Computed values

- tetragonal F5PdRb2 [No. 123], neutral F interstitial, 32-atom cell: DFT (r2SCAN) (remark: doubtful: the average over energy may be far from the value at the Fermi level itself, and can even change the other way) density of states within about 0.4 eV of the Fermi level 0.210 states/eV per atom
- Sr4BiTe3 [Pm-3m], I substituting for Te, 1 in 12: DFT (r2SCAN) density of states within about 0.4 eV of the Fermi level 0.477 states/eV per atom
- monoclinic HfMo3S4Se2Te2 [No. 8]: DFT (PBEsol) density of states within about 0.4 eV of the Fermi level 0.414 states/eV per atom, energy of mixing from Hf2S2TeSe and Mo2S2TeSe in the Imm2 structure 25.84 meV/atom
- tetragonal CoSiY [No. 129], neutral Si-on-Co antisite defect, 24-atom cell: DFT (r2SCAN) density of states within about 0.4 eV of the Fermi level 0.568 states/eV per atom, spin polarisation near the Fermi level 3.52 %, net spin moment of the cell 0.570 μB, largest spin moment on one atom 0.671 μB